Simulation summary

At the r2SCAN+rVV10 level, the reaction [C2H3N3]* + Ru(tmm)(CO)3 → [C2H3N3]Ru(tmm)(CO)2* + CO (Ru(tmm)(CO)3 = tricarbonyl(trimethylenemethane)ruthenium) at a full inhibitor layer of 1,2,4-triazole (bound by triazole → C2H3N3*; 3.8 per nm²), less one molecule per cell, on clean (0001) facet of Ru (1.57 nm² cell) (remark: not checked against measurements; the top may be a constrained point on the way into the layer) shows a transition-state energy relative to the separated reactants of -0.69 eV.
According to PBE0-D3(BJ) on r2SCAN+rVV10 geometries, the reaction Si-C + H2 → Si-H + H-C of one molecule with one Si-C bond in hydrogenated amorphous SiCN with 39 atomic percent hydrogen (simulated as Si36N22C28H54) (at one 1.95 Å bond picked for a low transition state, with the attacked Si bonded to 2 N and 2 C, and the leaving C to 1 H and 3 Si at angles of 85°, 108° and 122° to the bond) (remark: barely checked against measurements; the glass is a bond-switching model; probably about 0.2 eV too low, to judge by coupled cluster on molecules) has a TS energy (relative to the isolated molecule and bare glass) of 1.79 eV and an ETS − E(lowest state of the molecule beside the bond) of 1.95 eV.